Calculated properties

Calculations on In6NSbP2As2 (Cm) with AM05 (remark: doubtful: it includes the strain energy of another functional's geometry) yield an energy of mixing from In6NP3As2 and In6NSb3As2 in the Cm structure of 15.96 meV/atom.